First-principles data

Formula, Space group, Theory, Result
PtAgAu6, P4/mmm, r²SCAN, bulk modulus 159 GPa
CoU2O6, P321, r2SCAN+U, "electrons per atom (filled shells, Co 3d) 7.1; band centre from the valence band top (filled shells, Co 3d) -2.85 eV; electrons per atom (filled shells, U 6d) 1.5; band centre from the valence band top (filled shells, U 6d) -4.10 eV; electrons per atom (filled shells, U 5f) 2.5; band centre from the valence band top (filled shells, U 5f) -1.54 eV"
Co5Ni4, I4/mmm, r²SCAN, absorption of a small sphere in water (400 to 700 nm) 13 μm²/μm³; absorption of a small sphere in water (700 to 1350 nm) 3.5 μm²/μm³
C18H10Cl2O2S2, P-1, r2SCAN+rVV10, hole mass (at 19° from the normal to the bc plane) 6.4 m_e; hole mass (at 9° from [1−1−1]) 19 m_e
CdZn4Se5, I-4m2, r2SCAN + spin-orbit coupling, valence split off energy 0.36 eV; valence spin splitting 0.00 meV; conduction spin splitting 0.00 meV
Ag4Zn, I4/m, r²SCAN, resistivity times mean free path along worst axis 8.58 ×10⁻¹⁶ Ω m²
La2SeS2, P-3m1, r2SCAN+rVV10, volume 28 Å³ per atom
C7H5F2NO, P21, r2SCAN+rVV10, distance to the next valence band 0.00 eV